DFT results

1. gaseous W(CO)5(NH3), name: amminepentacarbonyltungsten: r2SCAN-D4//ωB97X-D3(BJ) (remark: not checked against measurements) AEA to a weakly bound anionic complex of fragments 1.13 eV, negative-ion vertical detachment energy (ion made up of loosely held fragments) 2.38 eV
2. amorphous Ga-Zn mixed oxide with a molar Ga-to-Zn ratio of 1:1, Ga atom (bonded to 4 O; 3.44 Å from the defect) at interstitial H (charge -1; as H on metal; nearest metals Ga at 1.5 Å, Zn at 2.1 Å, Ga at 2.7 Å, Zn at 2.9 Å and Ga at 3.1 Å): HSE06 on r2SCAN geometries (remark: such values missed their lab check; a learned potential made the glass; usually not the lowest form at this charge) NQCC C_Q for Ga-71 13.9 MHz
3. 4H-SiC (P63mc, no. 186), interstitial Pt atom, 4H polytype, charge +1, spin 1/2, about C1 symmetry, nucleus: Pt with 3 C at 1.93 to 2.18 Å and 4 Si at 2.14 to 2.53 Å, part of the defect, 1.93 Å from the atom with the most spin: r2SCAN on HSE06 geometries local spin population from Voronoi analysis 0.145 electrons
4. the aqueous oxidation of the Si-Si bond of SiH(SiH3)2-SiH3 (a cluster model of silicon) by H2O2, 4 further explicit waters, etchant at 1 mol/L, an alternative to the lowest path found, one-step oxidation: r2SCAN-D4/SMD//B3LYP-D4 (remark: this method missed its lab check) ΔG‡ at 25 °C (maximum rise in G from the reactants or any prior minimum) 86.2 kJ mol⁻¹